Simulation summary

| Formula | Space group | System | Theory | Remark | Result |
|---|---|---|---|---|---|
| monoclinic Ag2ZnSi2 | C2/m | - | revTPSS | doubtful: it includes the strain energy of another functional's geometry | formation energy per atom 0.27 eV/atom |
| monoclinic Ti2NbWC3 | Cm | (001) biaxial strain, ε = +2.4% | MVS | doubtful: the average over energy may be far from the value at the Fermi level itself, and can even change the other way | average DOS within approximately ±0.2 eV of the Fermi level 0.399 states/eV per atom |
| monoclinic RbTlCu4Cl4I2 | Pm | - | DFT-r2SCAN | - | average electron effective mass 0.64 m0 |
| Fe2Co2Pd4As3P | Fmm2 | +2.4% shear strain between [010] and [001] | BEEF-vdW | - | average DOS within approximately ±0.4 eV of the Fermi level 0.823 states/eV per atom |
| trigonal MoRuIrO6 | P3m1 | (0001) biaxial strain, ε = -1.2% | MS1 | - | theoretical band gap 0.00 eV |
| Cd2HfZrN4 | P2/m | - | DFT-PBEsol | - | formation energy per atom -0.82 eV/atom |
| Ba2ScBiTi2O9 | Cmmm | - | optB88-vdW | - | theoretical Eg^dir 2.420 eV |
| tetragonal PbZn4Te5 | I-4m2 | - | AM05 | - | theoretical band gap 0.80 eV |
| monoclinic Nb2NiSb | P21/m | - | DFT-r2SCAN | - | theoretical band gap 0.00 eV |
| rhombohedral Cs2InBiI6 | R3 | - | DFT (LDA) | doubtful | hole effective mass (harmonic mean over directions) 0.041 m0 |
| monoclinic AgCu2In5 | Cm | -2.4% (001) biaxial strain, out-of-plane dimension fixed | HSE12 | - | energy relative to the unstrained structure 11.26 meV per atom; mean in-plane stress (negative in compression) -3.869 GPa |
| monoclinic Cd5Mg2STe6 | Cm | - | DFT-r2SCAN | - | average electron effective mass 0.14 m0 |
| D03 Cu3Al | - | (110) biaxial strain, ε = +1.5% | DFT-HSE06 | - | theoretical band gap 0.00 eV |
| tetragonal Co2Ni9As | P4/mmm | - | DFT-r2SCAN | - | theoretical band gap 0.00 eV |
| orthorhombic Ni6FeCo5 | Immm | - | DFT-PBEsol | - | volume 10.6 Å3/atom |
| Fe3AlSiGe | P4mm | - | RPA@r²SCAN | - | energy per atom referenced to the P4/mmm atomic arrangement -13.31 meV per atom |